GGA-PBEsol gives TiGe2 (I4/mmm, tetragonal) an enthalpy of formation of -0.35 eV per atom.